Computed values

Formula & Space group & Case & Functional & Remark & Result \\
\hline
Ta2W3Ti2 & R-3m & - & DFT-PBEsol & - & lowest optical phonon frequency at Γ (imaginary shown as negative) 98.74 1/cm \\
Mg2Sc6O & Fm-3m, cubic & P = 3 GPa & DFT-r2SCAN & - & mean density of states in a window of roughly ±0.2 eV centred on E_F 0.902 states/eV per atom \\
Hf6AlGaN2 & Amm2, orthorhombic & +1.6% [001] uniaxial strain, lateral dimensions fixed & DFT-PBEsol & - & computed VBM–CBM gap 0.00 eV \\
TeAsI & P3m1, trigonal & - & rev-vdW-DF2 & - & volume per atom 31.8 Å3/atom \\
CsHg2InTe4 & I222, orthorhombic & - & DFT-HSE06 & - & computed VBM–CBM gap 2.16 eV \\
Fe2CoNi9 & P4/mmm, tetragonal & - & MACE-MPA-0 (machine-learned potential) & - & bulk modulus K 213 GPa \\
C6Br4O6Ru2 & C2/m & - & DFT (LDA) & - & computed direct band gap 2.168 eV \\
RbCaH3 & Pm-3m & - & DFT (LDA) & - & hole effective mass (harmonic mean over directions) 1.400 m₀ \\
Sn2TiO4 & P42/mbc, tetragonal & under biaxial strain of +4.5% in the (001) plane, other dimensions fixed & DFT-PBEsol & - & conduction-band effective mass 1.04 m₀ \\
CO2 & P42/mnm, tetragonal & - & mBEEF & - & computed VBM–CBM gap 7.11 eV \\
NaPdTl2F6 & I4/mmm & - & SOGGA & - & formation enthalpy -1.73 eV per atom \\
Sr2Si3 & Cmcm, orthorhombic & under biaxial strain of -1.2% in the (001) plane & DFT-r2SCAN & - & volume per atom 24.3 Å3/atom \\
C14H14B2N2O12Pt & P-1, triclinic & P = 6 GPa & DFT (LDA) & - & computed direct band gap 0.915 eV \\
C2H10N2OS3W & P21/c, monoclinic & - & DFT (LDA) & doubtful: it includes the strain energy of another functional's geometry & formation enthalpy -0.58 eV per atom \\
In2Al4N3Sb3 & P3m1, trigonal & - & DFT-PBEsol & - & volume per atom 18.6 Å3/atom \\
Ta3C & Cmcm, orthorhombic & constrained to the V3C lattice & DFT-r2SCAN & - & spectral reflectance at 589 nm 59.16 %; index of refraction at 589 nm 3.901; imaginary refractive index (589 nm) 3.767; index of refraction at 193 nm 2.550; imaginary refractive index (193 nm) 2.552 \\
C5H4N2O2 & P21/m & -3% uniaxial strain along [010] & rVV10 & doubtful & conduction-band effective mass 3.03 m₀ \\
ScFe6Ge4 & R-3m & spins parallel & DFT (LDA) & - & volume per atom 12.3 Å3/atom \\
WGe2 & I4/mmm, tetragonal & under biaxial strain of +3.6% in the (001) plane & optB88-vdW & - & mean density of states in a window of roughly ±0.2 eV centred on E_F 0.332 states/eV per atom; average electron speed at the Fermi level 3.804 10⁵ m/s; strain energy E_s 41.16 meV per atom; mean in-plane normal stress in the tension-positive convention 10.66 GPa \\
MgAg2Zn6 & C2/m, monoclinic & - & SevenNet-0 (machine-learned potential) & - & formation enthalpy -0.06 eV per atom \\
NiOF3 & C2/m, monoclinic & -2.4% [010] uniaxial strain & DFT-r2SCAN & - & magnetic moment per atom 0.40 μB per atom \\
Na2BeGeAs2 & P3m1 & - & DFT-PBEsol & without LO-TO splitting & ω_max(Γ) 605 1/cm \\
SrIn2O4 & Ama2, orthorhombic & - & r2SCAN-L & - & hole effective mass (harmonic mean over directions) 1.267 m₀ \\
In6WO12 & R-3, rhombohedral & shear strain of +1.8% between the [1-100] and [0001] directions & DFT-PBEsol & - & conduction-band effective mass 0.24 m₀ \\